First-principles data

- Co2Sc3Ge3 (Cmcm, #63), neutral missing scandium atom: DFT-r2SCAN total magnetic moment difference (cell with one vacancy minus perfect cell) 0.68 μ_B
- ZrLa4N4 (R-3m, #166), neutral missing nitrogen atom: DFT-r2SCAN total magnetic moment difference (cell with one vacancy minus perfect cell) 0.47 μ_B